ZnCdSn2O6 (R3) by DFT-r2SCAN -> bulk modulus 186 GPa
Mg2 P4 Si1 Sn1 (I-4, #82) by DFT-PBEsol -> volume 22.7 Å³ per atom
(010)-oriented Be1 Se2 Zn1 surface (Pmc21, #26), 19.8 Å slab by DFT-HSE06 -> ionization potential 6.17 eV
MgMn2F6 (R-3), (10-11) surface, 9.2 Å film by LDA+U -> electron affinity 3.54 eV
(100)-oriented ordered Ta0.75Nb0.25P surface (Imm2, #44), 8.2 Å slab by DFT-HSE06 -> work function 4.14 eV
Ba2 Br2 C1 N2 (C2/m, #12), Te_Br center, sublattice concentration 1/8 by DFT-r2SCAN -> net spin moment of the cell 1 μB, largest spin moment on one atom 0.646 μB
ordered Ta0.75Nb0.25C (R-3m, #166) by DFT-PBEsol -> energy of formation -0.68 eV per atom
Br5 Cs2 In1 (I4mm, #107) by SG4 (remark: doubtful) -> hole mass (harmonic mean over directions) 2.023 m_e
(110)-oriented ordered Ga0.2Al0.8N surface (I4/m, #87), 18.3 Å slab by DFT-HSE06 -> electron affinity 2.15 eV
Se6 Te1 Ti2 (C2/m, #12), 2D slab, 2-layer-thick film by r2SCAN+D3(BJ) -> mean distance to the nearest neighbour 2.571 Å, height between the outermost atoms 9.349 Å, mean spacing of the layers 6.195 Å
(110)-oriented As1 La1 P1 surface (P21/c, #14), 10.1 Å slab by HLE17 -> work function 4.46 eV
PdZn3 (C2/m), neutral Pd vacancy, 32-atom cell by GAM -> density of states within about 0.4 eV of the Fermi level 0.288 states/eV per atom
Ga4 Ge1 Si1 Te2 (I-4, #82) by PET-OMat-S+D3(BJ) (machine-learned potential) -> shear modulus (Hill average) 28.19 GPa, Young's modulus (Hill average) 71.33 GPa, highest zone-centre vibration of the computed cell 382.9 cm⁻¹, energy of mixing from Ga2GeTe and Ga2SiTe in the I-42d structure 1.007 meV/atom, Poisson's ratio (Hill average) 0.265, longitudinal speed of sound in a polycrystal 4.185 km/s
(010)-oriented F6 Hg2 Tl1 W1 surface (Immm, #71), 7.8 Å slab by DFT-r2SCAN -> surface energy 0.09 J/m²
MgHfTi2O7 (C2), neutral Ti interstitial, 33-atom cell, from the pure elements by DFT-PBEsol (remark: doubtful) -> defect formation energy 1.29 eV
La3Co2Ni4 (C2/m) by DFT-HSE06 (remark: doubtful: it includes the strain energy of another functional's geometry) -> energy of formation 0.01 eV per atom